First-principles data

WC gives orthorhombic ordered Sr1.5Ca1.5Zn (Pmm2, orthorhombic) (remark: doubtful: it includes the strain energy of another functional's geometry) an E − E(Pmma ordering) of 0.568 meV/atom.

TPSS predicts that orthorhombic Co1 Ni1 Sc2 Zn2 (Pmna, orthorhombic) (remark: doubtful: it includes the strain energy of another functional's geometry) has an E − E(Pmma ordering) of -1.021 meV/atom.

WC gives AlIn (Amm2) (remark: doubtful: it includes the strain energy of another functional's geometry) an E − E(Pmma ordering) of 12.88 meV/atom.